Calculated properties

Crystal	Space group	observed	Functional	Remark	Formation energy from the elements [eV per atom]
NaYRuH6	F-43m	-	RPA@r2SCAN	-	-0.52
Ni6GeSi2	P-6	-	r²SCAN	-	-0.44
Cd3ZnSe4	I-42m	-	r2SCAN+rVV10+SOC	-	-0.74
Mg5CdTe6	P31m	-	r²SCAN	-	-0.98
Mo2W3N5	P-6m2	-	optB88-vdW	doubtful: it includes the strain energy of another functional's geometry	-0.37
Zn2HfSnO6	P2_1/c	-	r²SCAN	-	-2.26
Hg3Bi2I2	P-1	-	rVV10	doubtful: it relaxed to a cell whose proportions differ from the given one's by over 8%	-0.24
InGa2P2As	Cm	-	LDA	doubtful: it includes the strain energy of another functional's geometry	-0.30
Nb6MoW2Pt3	Immm	-	SG4	-	-0.18
YPSe4	P-1	-	rVV10	-	-0.80
sodium zirconium chloride	I4/m	Na2ZrCl6 (P-3m1): formation enthalpy = -1835 kJ/mol (298 K)	PET-MAD-S 1.6 (machine-learned potential)	-	-2.10
MnSn4	Fmmm	-	optB86b-vdW	doubtful: it includes the strain energy of another functional's geometry	0.04